Calculated properties

When the (110) face of DyNi₂P₂ (No. 139) is calculated with DFT (r2SCAN), the COOH adsorption energy using the regularized-restored SCAN (r²SCAN) functional is -2.03 eV, the HCOO adsorption energy using the regularized-restored SCAN (r²SCAN) functional is -2.67 eV and the COOH adsorption energy minus HCOO adsorption energy with the r2SCAN meta-GGA functional is 0.64 eV. We ran DFT (r2SCAN) on the (010) face of MnCr₂Se₄ (No. 12) and found that its COOH adsorption energy using the regularized-restored SCAN (r²SCAN) functional is -0.87 eV, its HCOO adsorption energy using the regularized-restored SCAN (r²SCAN) functional is -1.78 eV and its COOH adsorption energy minus HCOO adsorption energy with the r2SCAN meta-GGA functional is 0.907 eV. We ran DFT (r2SCAN) on the (011̄5) face of Ni₅O₈ (No. 166) and found that its COOH adsorption energy using the regularized-restored SCAN (r²SCAN) functional is -3.20 eV, its HCOO adsorption energy using the regularized-restored SCAN (r²SCAN) functional is -1.47 eV and its COOH adsorption energy minus HCOO adsorption energy with the r2SCAN meta-GGA functional is -1.732 eV. We ran DFT (r2SCAN) on the (0001) face of Nb₂Co₃Ga (No. 194) and found that its COOH adsorption energy using the regularized-restored SCAN (r²SCAN) functional is -1.86 eV. When the (101̄2) face of Hf₂Fe₃Si (No. 194) is calculated with DFT (r2SCAN), the COOH adsorption energy using the regularized-restored SCAN (r²SCAN) functional is -2.83 eV, the HCOO adsorption energy using the regularized-restored SCAN (r²SCAN) functional is -4.34 eV and the COOH adsorption energy minus HCOO adsorption energy with the r2SCAN meta-GGA functional is 1.510 eV. We ran DFT (r2SCAN) on the (110) face of SrMgAg₅ (No. 119) and found that its COOH adsorption energy using the regularized-restored SCAN (r²SCAN) functional is -1.40 eV, its HCOO adsorption energy using the regularized-restored SCAN (r²SCAN) functional is -2.84 eV and its COOH adsorption energy minus HCOO adsorption energy with the r2SCAN meta-GGA functional is 1.440 eV. When the (110) face of SrAu₁₁Ge (No. 12) (slab: large) is calculated with DFT (r2SCAN), the COOH adsorption energy using the regularized-restored SCAN (r²SCAN) functional is -1.26 eV, the HCOO adsorption energy using the regularized-restored SCAN (r²SCAN) functional is -1.53 eV and the COOH adsorption energy minus HCOO adsorption energy with the r2SCAN meta-GGA functional is 0.268 eV. When the (112) face of Fe₆AlGe (No. 123) is calculated with DFT (r2SCAN), the COOH adsorption energy using the regularized-restored SCAN (r²SCAN) functional is -1.49 eV, the HCOO adsorption energy using the regularized-restored SCAN (r²SCAN) functional is -2.04 eV and the COOH adsorption energy minus HCOO adsorption energy with the r2SCAN meta-GGA functional is 0.546 eV. We ran DFT (r2SCAN) on the (101̄) face of Au₅Ga₂ (No. 15) and found that its COOH adsorption energy using the regularized-restored SCAN (r²SCAN) functional is -0.48 eV. We ran DFT (r2SCAN) on the (0001) surface of Zr2Fe3Si (P63/mmc) and found that its COOH adsorption energy using the regularized-restored SCAN (r²SCAN) functional is -2.55 eV, its HCOO adsorption energy using the regularized-restored SCAN (r²SCAN) functional is -3.81 eV and its COOH adsorption energy minus HCOO adsorption energy with the r2SCAN meta-GGA functional is 1.255 eV. We ran DFT (r2SCAN) on the (20-1) surface of Ni2CoSe4 (C2/m) and found that its COOH adsorption energy using the regularized-restored SCAN (r²SCAN) functional is -0.20 eV, its HCOO adsorption energy using the regularized-restored SCAN (r²SCAN) functional is -0.54 eV and its COOH adsorption energy minus HCOO adsorption energy with the r2SCAN meta-GGA functional is 0.348 eV. We ran DFT (r2SCAN) on the (101) face of Fe₄GeAs₃ (No. 6) and found that its COOH adsorption energy using the regularized-restored SCAN (r²SCAN) functional is -1.13 eV, its HCOO adsorption energy using the regularized-restored SCAN (r²SCAN) functional is -1.75 eV and its COOH adsorption energy minus HCOO adsorption energy with the r2SCAN meta-GGA functional is 0.62 eV. When the (311) surface of Ni2InO4 (Fd-3m) is calculated with DFT (r2SCAN), the COOH adsorption energy using the regularized-restored SCAN (r²SCAN) functional is -1.12 eV, the HCOO adsorption energy using the regularized-restored SCAN (r²SCAN) functional is -1.67 eV and the COOH adsorption energy minus HCOO adsorption energy with the r2SCAN meta-GGA functional is 0.558 eV. When the (100) surface of YMgCo2Ni2 (Imm2) (slab: large) is calculated with DFT (r2SCAN), the COOH adsorption energy using the regularized-restored SCAN (r²SCAN) functional is -2.46 eV, the HCOO adsorption energy using the regularized-restored SCAN (r²SCAN) functional is -3.33 eV and the COOH adsorption energy minus HCOO adsorption energy with the r2SCAN meta-GGA functional is 0.868 eV. We ran DFT (r2SCAN) on AgAu₄Sn (No. 12) and found that its COOH adsorption energy using the regularized-restored SCAN (r²SCAN) functional is -0.33 eV, its HCOO adsorption energy using the regularized-restored SCAN (r²SCAN) functional is -0.89 eV and its COOH adsorption energy minus HCOO adsorption energy with the r2SCAN meta-GGA functional is 0.563 eV. We ran DFT (r2SCAN) on the (101̄1) face of Mg₃MnNi₈ (No. 160) and found that its COOH adsorption energy using the regularized-restored SCAN (r²SCAN) functional is -2.03 eV, its HCOO adsorption energy using the regularized-restored SCAN (r²SCAN) functional is -2.80 eV and its COOH adsorption energy minus HCOO adsorption energy with the r2SCAN meta-GGA functional is 0.768 eV.